First-principles data

We ran r2SCAN on RuAgO4 in No. 88 and found that its magnetic moment is 0.0 μB per atom.
When SnNa2S2F2 in No. 166 is calculated with r2SCAN, the bulk modulus is 29 GPa.
When NbSc (110) in No. 221 is calculated with r2SCAN, the work function is 3.7 eV.
We ran r2SCANh on CuScS2 in P3m1 and found that its static dielectric constant is 16.